First-principles data

r²SCAN predicts that P substituting for B in BN [F-43m] (charge state +2) has a distance between P and its 4 nearest N neighbours of 1.62 Å and a radial force constant kr between P and each of its 4 nearest N neighbours of 24.2 eV/Å².

r²SCAN gives P substituting for Al in wurtzite AlN [P63mc] (neutral charge state) a distance between P and its 3 nearest N neighbours of 1.78 Å, a radial force constant kr between P and each of its 3 nearest N neighbours of 9.8 eV/Å², a P–N distance (4th nearest N atom) of 2.80 Å and a P–N stretching force constant for the 4th nearest N atom of 1.2 eV/Å².